Formula, Symmetry, System, Functional, Remark, Result
BaMgTe2O7, Ama2, "Na substituting for Ba, 1 in 4", DFT (PBEsol), doubtful, ΔE_sub 5.57 eV
Ti5C4O, R-3m, "neutral point defect Vac_{C} (site 2 of 2), 40-atom supercell", MS-PBEl, -, density of states N(E) averaged over approximately EF ± 0.4 eV 0.317 states/eV per atom